Calculated properties

AlSe2 (C2/m) by r2SCAN+rVV10 -> Al 3p PDOS per atom integrated over occupied states 1.7, Se 4p PDOS per atom integrated over occupied states 4.4, barycentre of the filled part of the Se 4p band referenced to the valence band edge E$_v$ -3.01 eV
rubidium hexaboride (RbB$_6$) (Pm$\bar{3}$m) by r2SCAN -> Rb 4p PDOS per atom integrated over occupied states 5.9, centroid of the occupied Rb 4p PDOS (E$_F$ = 0) -9.37 eV, B 2p PDOS per atom integrated over occupied states 2.4, centroid of the occupied B 2p PDOS (E$_F$ = 0) -3.22 eV
Y$_3$P$_2$Se (Immm) by r2SCAN -> Y 4d PDOS per atom integrated over occupied states 2.0, P 3p PDOS per atom integrated over occupied states 4.0, centroid of the occupied P 3p PDOS (E$_F$ = 0) -3.19 eV, Se 4p PDOS per atom integrated over occupied states 4.6, centroid of the occupied Se 4p PDOS (E$_F$ = 0) -4.75 eV
Ni(BrO$_4$)$_2$·6H$_2$O (P$\bar{3}$) by r2SCAN+rVV10 -> O 2p PDOS per atom integrated over occupied states 4.9, barycentre of the filled part of the O 2p band referenced to the valence band edge E$_v$ -3.83 eV
W$_3$MoCr$_4$ (P4/mmm) by r2SCAN -> W 5d PDOS per atom integrated over occupied states 4.9, centroid of the occupied W 5d PDOS (E$_F$ = 0) -3.11 eV, Mo 4d PDOS per atom integrated over occupied states 5.2, centroid of the occupied Mo 4d PDOS (E$_F$ = 0) -2.97 eV, Cr 3d PDOS per atom integrated over occupied states 5.2, centroid of the occupied Cr 3d PDOS (E$_F$ = 0) -2.31 eV
La$_2$MnN$_3$ (Immm) by r2SCAN -> La 5d PDOS per atom integrated over occupied states 1.5, barycentre of the filled part of the La 5d band referenced to the valence band edge E$_v$ -2.16 eV, La 4f PDOS per atom integrated over occupied states 0.2, barycentre of the filled part of the La 4f band referenced to the valence band edge E$_v$ -1.43 eV, Mn 3d PDOS per atom integrated over occupied states 5.1, barycentre of the filled part of the Mn 3d band referenced to the valence band edge E$_v$ -3.12 eV
CuCoP$_2$O$_7$ (P1) by r2SCAN+U -> Cu 3d PDOS per atom integrated over occupied states 9.2, barycentre of the filled part of the Cu 3d band referenced to the valence band edge E$_v$ -1.89 eV, Co 3d PDOS per atom integrated over occupied states 7.2, barycentre of the filled part of the Co 3d band referenced to the valence band edge E$_v$ -2.40 eV, P 3p PDOS per atom integrated over occupied states 1.1, barycentre of the filled part of the P 3p band referenced to the valence band edge E$_v$ -6.40 eV
Zr2SnN (R-3m) by r2SCAN -> N 2p PDOS per atom integrated over occupied states 4.0, centroid of the occupied N 2p PDOS (E$_F$ = 0) -5.55 eV
CaMn$_2$Bi$_2$ (P2$_1$/m) by r2SCAN -> Mn 3d PDOS per atom integrated over occupied states 5.5, barycentre of the filled part of the Mn 3d band referenced to the valence band edge E$_v$ -3.77 eV, Bi 6s PDOS per atom integrated over occupied states 1.8, barycentre of the filled part of the Bi 6s band referenced to the valence band edge E$_v$ -11.19 eV, Bi 6p PDOS per atom integrated over occupied states 4.5, barycentre of the filled part of the Bi 6p band referenced to the valence band edge E$_v$ -2.61 eV
HfCo$_3$Si$_2$ (P6/mmm) by r2SCAN -> Hf 5d PDOS per atom integrated over occupied states 3.1, centroid of the occupied Hf 5d PDOS (E$_F$ = 0) -3.04 eV, Co 3d PDOS per atom integrated over occupied states 8.0, centroid of the occupied Co 3d PDOS (E$_F$ = 0) -2.17 eV, Si 3p PDOS per atom integrated over occupied states 3.0, centroid of the occupied Si 3p PDOS (E$_F$ = 0) -4.73 eV
PaPuSe$_4$ (P4/mmm) by r2SCAN+rVV10 -> Se 4p PDOS per atom integrated over occupied states 4.3, centroid of the occupied Se 4p PDOS (E$_F$ = 0) -3.20 eV
Ca$_2$Cu$_3$Al (P6$_3$/mmc) by r2SCAN -> Cu 3d PDOS per atom integrated over occupied states 9.8, centroid of the occupied Cu 3d PDOS (E$_F$ = 0) -3.00 eV, Al 3p PDOS per atom integrated over occupied states 3.3, centroid of the occupied Al 3p PDOS (E$_F$ = 0) -2.16 eV